At the DFT-r2SCAN level, LiBe2AlSe4 in Pc shows a magnetic moment of 0.0 μB/atom.

At the r2SCAN+rVV10 level, spinel Sn2GeN4 shows a volume of 12 Å³/atom.

According to r2SCAN+rVV10, KAg in R-3m has a magnetic moment of 0.0 μB/atom.

At the DFT-r2SCAN level, Mg2Zn5Ge4TeO18 in P3 shows a formation energy of -1.8 eV/atom.

According to DFT-r2SCAN, Hf8Ge13Te3 in P-1 has a volume of 19 Å³/atom.

According to our DFT code (PBEsol), HfO2: polar orthorhombic HfO2 with 1 La, 1 O, 1 Y and 2 H added, and 2 Hf removed, in charge state −2, structure f37d0c has an energy from the start of -0.34 eV.

According to DFT-r2SCAN, LuRu2 in Fd-3m has a formation energy of -0.3 eV/atom.

At the VASP (PBEsol with hybrid band edges) level, SnSe, doped with 10^19.4 cm⁻³ Na, grown at 400 °C with anion share 1 shows a log10 of the holes per cm³ of 19.40, a log10 of the compensating charge per cm³ of 13.96, a log10 of the solubility per cm³ of 19.78 and a supersaturation of -0.115 eV.